Compound  Symmetry  Method  Result
Y₃RuIn₂  No. 65  r²SCAN  wavelength (dip in reflectance) 540 nm; reflectance (dip in reflectance) 48 %
Sr₆ZnIn₃  No. 11  r²SCAN  states at the Fermi level per eV per atom of its element (Sr 4d) 0.38; states at the Fermi level per eV per atom of its element (Zn 3d) 0.005; states at the Fermi level per eV per atom of its element (In 5s) 0.038; states at the Fermi level per eV per atom of its element (In 5p) 0.26